At the r2SCAN level, Rh7Bi4S4 (No. 12) shows an interband ε2 (3 eV) of 14 and an interband ε2 (5 eV) of 7.4. According to r2SCAN, Ta5Sn2Si (I4/mcm) has an interband ε2 (3 eV) of 16 and an interband ε2 (5 eV) of 11.